First-principles data

1. Pb4SSeTe2 (R3m), +3% biaxial strain in the (0001) plane, other dimensions held: DFT (LDA) average distance from each atom to its closest neighbor 3.109 Å, minimum first-shell coordination distance d_min of Se 3.081 Å, first-shell Se bond distance (max.) 3.105 Å
2. Sc2In2Al3N7 (Cm), -2.25% (001) biaxial strain: DFT-PBEsol electron band mass 0.77 m₀